hydroxylated wurtzite ZnO(0001) (5.6 bridging OH/nm²), surface O atom (bonded to H and 2 Zn; donating an H bond to O; 0.2 Å above the adsorbate-free surface's top heavy atom; one of 2 alike) beside the adsorbed product of the step O-ZnEt* + H2O → O-Zn(OH)* + C2H6 (earlier: ZnEt2 binds at O-H and loses Et as C2H6), areal coverage of 0.92 per square nanometer | r2SCAN ΔSCF on r2SCAN+rVV10 geometries (remark: its lab check passed, but had no case like this; the slab has an unscreened polarization field; the product may have lower forms) | final-state (screening) part of the O 1s shift (relative to the substrate's own line) 0.95 eV
amorphous HfO2 on amorphous SiO2, O atom (bonded to 1 H at 0.96 Å, 1 Si at 1.67 Å and 1 Hf at 2.23 Å; bonded to the added H; 1.6 Å into the amorphous SiO2 from the interface) at interstitial H (charge +1; 2.1 Å into the amorphous SiO2 from the interface) in a stack | PBEsol ΔSCF on HSE06 geometries (remark: atoms' shifts narrowly missed their lab check; one small model of the interface) | final-state (screening) part of the O 1s shift (relative to the same atom without the defect) 0.82 eV